Calculated properties

1. Ru(0001)-(2×2) with 0.25 ML of O in hcp sites, surface Ru atom (bonded to O and 9 Ru, and to O of the adsorbate; 1.1 Å below the adsorbate-free surface's top heavy atom; one of 2 alike) beside intact adsorbed hexafluoroacetylacetone (enol), surface coverage 0.99 nm⁻²: r²SCAN on r²SCAN+rVV10 geometries Bader charge of Ru (ground state) 0.39 e, Bader charge of Ru (with the core hole, counting its charge) 0.06 e
2. bare RuAl(110), surface Ru atom (bonded to 6 Al and 4 Ru, and to W of the adsorbate; 0.1 Å above the adsorbate-free surface's top heavy atom) beside reacted WF6 (split into F4W (on Al and Ru) and 2 × F (on Al and Ru)), coverage 1.00 per nm²: r²SCAN on r²SCAN+rVV10 geometries (remark: other products may be lower) Bader charge of Ru (ground state) -1.87 e, Bader charge of Ru (with the core hole, counting its charge) -1.84 e